Simulation summary

Formula & System & Functional & Remark & First VDE of the corresponding monoanion [eV] \\
\hline
gaseous Si(OMe)3(Me-amd) & name: (N,N'-dimethylacetamidinato)trimethoxysilane & r2SCAN-D4//ωB97X-D3(BJ) & not checked against measurements; the ion is at best metastable & 1.02 \\